Calculated properties

Calculations on gaseous TaCl4(OSiH3)⁻ (doublet, anion of: tetrachloro(siloxo)tantalum) with ωB97X-D3(BJ) yield an E_ZPE of 0.942 eV. With HISS, we obtain for N on O's site in amorphous In-Ga-Zn oxide (In:Ga:Zn = 2:1:3) (at an O site originally bonded to In at 2.10 Å, In at 2.10 Å, Zn at 2.17 Å, In at 2.26 Å) (remark: a learned potential made the glass; not checked against measurements, and a related check on crystals missed; one site in one model) a (1+/1−) transition level below the conduction band of 0.85 eV and a (1+/1−) transition level above the valence band of 2.34 eV. With GGA-PBEsol, we obtain for polar o-HfO2 with 3.12% of the cations replaced by Ba and 1.56% of the O sites left vacant as compensation ((001) film, +1% biaxial strain, Hf31BaO63 SQS cell, homogeneous polarization switching via Pbcm with O crossing the cation planes) (remark: the same calculation in r2SCAN+rVV10 missed its lab check; real films switch at far lower fields) an E_c,int from the path's maximum slope, forward direction of 19.4 MV/cm and an intrinsic coercive field for backward switching, from the steepest slope of the energy path of 18.0 MV/cm. With r2SCAN on r2SCAN+rVV10 geometries, we obtain for a surface Si atom (bonded to 4 Ni, and to Si of the adsorbate; 0.1 Å above the adsorbate-free surface's top heavy atom) beside reacted SiH(NMe2)3 (split into C6H18N3Si (on Si) and H (on Ni)) on pristine (010) facet of Pnma NiSi (smallest lattice constant b) (adsorption density 0.89 nm⁻²) (remark: the thin slab distorts; the surface is metastable, as it has a lower form; other products may be lower) a ground-state QTAIM charge of Si of 0.55 e and a Bader charge of Si with the core hole (hole charge included) of -0.60 e.